Task: estimate the HSE06 hybrid DFT result for trigonal magnesium arsenide.
Answer: calculated min. direct gap 1.77 eV
Experiment gives Mg3As2 (cubic, Ia-3) a band gap of 2.6 eV.